Computed values

1. elpasolite K2NaCrF6: r²SCAN+U E_form -3.15 eV/atom